DFT results

Compound  Space group  Theory  Remark  Enthalpy of formation [eV atom⁻¹]
SrAl2SnSi  I4mm  DFT-PBEsol  -  -0.25
RbHgInF<sub>6</sub>  P312  SOGGA  doubtful: it includes the strain energy of another functional's geometry  -2.21
LaGaSe2  Pm  DFT-r2SCAN  -  -1.61
MnIr<sub>2</sub>Ga  Fm-3m  RPA@PBEsol  doubtful: it includes the strain energy of another functional's geometry  -0.42
Hf2CuB2  Cmmm  PET-OMAD-S (machine-learned potential)  -  -0.68
Cu4AgIn  Cmmm  DFT-PBEsol  -  0.03
Ti8CuRuRh2  I4/mmm  SOGGA11  -  -0.46
Zn<sub>3</sub>Se<sub>2</sub>Te  I-4m2  SCAN  -  -0.66
ZrHfZn  I4mm  r2SCAN+SOC  -  -0.20
MgAgNiAl  F-43m  LAK  -  -0.12
LaCuAgGe2  I-4m2  PET-OMat-S (machine-learned potential)  -  -0.50
Fe<sub>5</sub>Ni  P4/mmm  rev-vdW-DF2  not the ground state; doubtful: it includes the strain energy of another functional's geometry  0.08